Computed values

When O diffusion along the Σ = 9 (221)[1-10] symmetric tilt boundary in body-centered cubic Mo is calculated with DFT-r2SCAN (remark: this method missed its lab check), the interstitial O Em ∥ [1-10] is 1.39 eV and the interstitial O Em ∥ [11-4] is 1.87 eV.
When interfacial diffusion of O at the Mo(110)/Ru(0001) coincidence interface (15:16 surface unit cells, twist angle 24.7°, in-plane strain in Ru of 3% and 0.9%) is calculated with DFT-PBEsol (remark: the same calculation in r2SCAN missed its lab check; an idealized interface), the interstitial O Em ∥ [-111] is 0.87 eV and the interstitial O Em ∥ [1-12] is 0.87 eV.
When O diffusion along the Σ5 (210)[001] symmetric tilt grain boundary in fcc Cu is calculated with DFT-PBEsol (remark: the same calculation in r2SCAN missed its lab check), the interstitial O Em ∥ [001] is 0.36 eV and the interstitial O Em ∥ [1-20] is 0.68 eV.
We ran DFT-PBEsol on O diffusion along the coincidence interface of Ir(111) with O-terminated α-quartz SiO2(0001) (matched at 13:4 surface cells, rotated by 13.9°, SiO2 strained by -0.4% and -0.4%) (remark: the same calculation in r2SCAN missed its lab check; an idealized interface; metastable, as the host can rebuild around the defect; may depend on the cell's width) and found that its interstitial O Em ∥ [-101] is 1.17 eV and its interstitial O Em ∥ [1-21] is 1.17 eV.